Computed values

Formula  Space group  Case  Theory  Remark  Ionization potential [eV]  experiment
ZnO  -  (10-10)-oriented film, about 8 Å thick  PBEsol+D3  -  5.86  -
RbBr  -  (001)-oriented film, about 10 Å thick, with Ag for the outermost Rb  DFT-PBEsol  -  6.81  -
zinc-blende GaN  F-43m  (110) surface, 9.5 Å film  DFT (LDA)  -  5.96  GaN (P63mc): ionisation energy = 7.5 eV (p-type; sum of electron affinity and band gap)
Si3H  -  ultrathin sheet  DFT-HSE06  -  5.22  -
wurtzite CdS(11-20) surface  P63mc  10.5 Å film  RPBE  -  5.98  CdS (P63mc): ionisation energy = 7.21 eV
Mg2ZnO3(11-20) surface  P-3m1  7.5 Å film  PBE+D3  -  4.57  -
GeSiN2O  Cc  (010) surface, 8.5 Å film  PBE0@PBE  -  7.85  -
α-V2O5(010) surface  Pmmn  17.5 Å film  DFT-PBE  -  6.61  -
TlGaSSe  -  ultrathin sheet  rVV10  doubtful  5.43  -
HfO2(100) surface  P42/nmc  7.1 Å film  HSE06@PBE  -  6.88  -
β-GaS  -  ultrathin sheet, 2 layers  DFT-r2SCAN  -  6.19  GaS (P63/mmc): ionisation energy = 6.5 eV
Ga2TeS  -  ultrathin sheet  DFT-PBEsol  doubtful  5.52  -